formula, space group, theory, result
V3NiPt4, Pmmm, DFT-r2SCAN, mean Bader charge (V) 1.21 e; mean Bader charge (Ni) 0.09 e; mean Bader charge (Pt) -0.93 e
HfCuAu4, C2/m, DFT-r2SCAN, mean Bader charge (Hf) 1.91 e; mean Bader charge (Cu) 0.35 e; mean Bader charge (Au) -0.56 e
tetragonal AuIr2Hf2, P4/mbm, DFT-r2SCAN, mean Bader charge (Hf) 1.82 e; mean Bader charge (Ir) -1.54 e; mean Bader charge (Au) -0.57 e
orthorhombic ZnRhSr3, Pmmn, DFT-r2SCAN, mean Bader charge (Sr) 1.15 e; mean Bader charge (Rh) -2.19 e; mean Bader charge (Zn) -1.25 e
Sr2Mg12Ga7, P-3, DFT-r2SCAN, mean Bader charge (Sr) 1.34 e; mean Bader charge (Mg) 1.40 e; mean Bader charge (Ga) -2.79 e
monoclinic MnK2Cl4, P21/c, r2SCAN+U+rVV10, mean Bader charge (K) 0.87 e; mean Bader charge (Mn) 1.40 e; mean Bader charge (Cl) -0.78 e
trigonal Hf2LaBa3O9, P-3m1, DFT-r2SCAN, mean Bader charge (Ba) 1.59 e; mean Bader charge (La) 2.08 e; mean Bader charge (Hf) 2.67 e; mean Bader charge (O) -1.36 e
tetragonal PtMgBiO6, P42nm, DFT-r2SCAN, mean Bader charge (Bi) 2.57 e; mean Bader charge (Mg) 1.77 e; mean Bader charge (Pt) 1.92 e; mean Bader charge (O) -1.04 e
rhombohedral Ni14La3Ca, R3m, DFT-r2SCAN, mean Bader charge (Ca) 1.25 e; mean Bader charge (La) 1.34 e; mean Bader charge (Ni) -0.38 e
tetragonal TiBa2S4, I4/mmm, r2SCAN+rVV10, mean Bader charge (Ba) 1.50 e; mean Bader charge (Ti) 1.88 e; mean Bader charge (S) -1.22 e
orthorhombic Cu2LaAsN, Cmcm, DFT-r2SCAN, mean Bader charge (La) 1.79 e; mean Bader charge (Cu) 0.30 e; mean Bader charge (As) -0.79 e; mean Bader charge (N) -1.58 e
monoclinic In2RaI8, C2/m, r2SCAN+rVV10, mean Bader charge (Ra) 1.59 e; mean Bader charge (In) 1.16 e; mean Bader charge (I) -0.49 e
monoclinic Mn10ZnN8, C2/m, DFT-r2SCAN, mean Bader charge (Zn) 0.88 e; mean Bader charge (Mn) 1.18 e; mean Bader charge (N) -1.58 e
CrSeS, P21/m, r2SCAN+rVV10, mean Bader charge (Cr) 1.29 e; mean Bader charge (Se) -0.54 e; mean Bader charge (S) -0.75 e
tetragonal BiIn2Zn, P4/mmm, r2SCAN+rVV10, mean Bader charge (Zn) -0.09 e; mean Bader charge (In) 0.12 e; mean Bader charge (Bi) -0.16 e
orthorhombic ZnCdPbO4, Imma, DFT-r2SCAN, mean Bader charge (Pb) 2.06 e; mean Bader charge (Cd) 1.28 e; mean Bader charge (Zn) 1.35 e; mean Bader charge (O) -1.17 e